| Crystal | Symmetry | Method | Heat of formation [eV/atom] |
|---|---|---|---|
| Sc-Cu-Ag compound Sc5Cu4Ag | P4/mmm | r²SCAN+rVV10 | -0.26 |
| ν-dysprosium borate | - | DFT (r2SCAN) | -3.37 |